Computed values

| Compound | Case | Theory | Remark | Result |
|---|---|---|---|---|
| O vacancy near the SiO2/Si(001) interface (model 2) | 1.4 Å into the Si from interface 1, total charge 0, reaction: Si-Si + HF → Si-F + H-Si | r2SCAN+rVV10 | one path at one site in one model; may include a change elsewhere in the stack; not checked against measurements | forward activation energy 1.49 eV; back-reaction barrier, E_b,rev 1.91 eV; energy change of the reaction (products minus reactants) -0.43 eV |
| a Si dangling bond (backed by three C) near the interface of SiO2 on the polar faces of 4H-SiC | 0.8 Å into the 4H-SiC from interface 1, the Si face, (0001), of 4H-SiC against SiO2, total charge 0, reaction: Si-H → bare Si + H in a nearby bond | RPBE | one path at one site in one model; the bonds that change differ from those named; the reactants have a lower arrangement; a lower spin state wasn't relaxed; the same calculation in HSE06 missed its lab check | forward activation energy 3.88 eV |